First-principles data

a free-standing (100) film of 6 cation layers cut from polar orthorhombic (Pca21) HfO2 (polar axis c, 1×2 cell, bare, doped with 1 Ba for Hf and 1 O vacancy per 51 Å² cell, dopants in the outermost cation layer) was studied in r2SCAN+rVV10 (remark: not checked against measurements; the doped film is only metastable), where its energy of solution per Ba ion, rock-salt BaO taken up, monoclinic HfO2 given off equals -1.352 eV per Ba and its vacuum-level step change ΔΔE_vac (doped minus undoped, dopant side minus opposite side) equals -1.96 eV.
Within r2SCAN+rVV10, a substrate-free ZrO2 film 6 cation layers thick, cut parallel to the (101) plane of the tetragonal P42/nmc crystal (hkl for a 3.6 × 3.6 × 5.2 Å cell, adsorbate-free, 1 Zr → Ba substitution + 1 O vacancy per 45 Å² cell, Ba in cation layer 1 from the surface) (remark: not checked against measurements) is found to have an energy of solution per Ba ion, rock-salt BaO taken up, monoclinic ZrO2 given off of -1.755 eV per Ba and a vacuum-level step change ΔΔE_vac (doped minus undoped, dopant side minus opposite side) of -1.24 eV.
Within one-shot HSE06 on r2SCAN+rVV10 orbitals and geometries, an isolated slab of 6 cation layers cleaved from bulk rutile TiO2 (P42/mnm) along the (110) plane (2 × 1 lateral supercell, no passivation, Ba_Ti ×1 and V_O ×1 per 38 Å² cell, dopants in the outermost cation plane) (remark: not checked against measurements) is found to have a solution energy (taking up rock-salt BaO and giving off rutile TiO2) of -0.544 eV per Ba.
a free-standing (001) film of 6 cation layers cut from monoclinic (P21/c) Hf0.5Zr0.5O2 (Hf and Zr in alternate planes, 2×1 cell, bare, doped with 1 Ba for Hf and 1 O vacancy per 53 Å² cell, dopants in the second cation layer at the face with the lower vacuum level before doping) was studied in r2SCAN on r2SCAN+rVV10 geometries (remark: not checked against measurements), where its energy of solution per Ba ion, rock-salt BaO taken up, monoclinic HfO2 given off equals 0.562 eV per Ba and its change in the vacuum-level step ΔE_vac due to doping (high-E_vac minus low-E_vac surface, labeled before doping) equals 0.34 eV.